Simulation summary

Crystal & Space group & Theory & Formation energy from the elements [eV/atom] \\
\hline
triclinic (C8H14N2)Cl2 & P-1 & r2SCAN+rVV10 & -0.29 \\
orthorhombic ULi2S4 & Imma & r2SCAN & -1.38 \\
tetragonal ordered Ga0.5Al0.5Sb & P-4m2 & r2SCAN+rVV10 & -0.22 \\
Ca2InRuO6 & P21/c & r2SCAN & -2.23 \\
PmF3 & I4/mmm & r2SCAN & -4.29 \\
trigonal Ir3Si2 & P-3m1 & r2SCAN & -0.68 \\
orthorhombic Ru5MoV2 & Fmm2 & r2SCAN & -0.11 \\
tetragonal Ga2AgHf & P4/mmm & r2SCAN & -0.31 \\